Calculated properties

We ran DFT-HSE06 on rhombohedral Zn<sub>7</sub>Ta<sub>6</sub> (R-3m) (r2SCAN-optimized geometry) and found that its Fermi velocity averaged over the Fermi surface is 4.21 ×10⁵ m/s.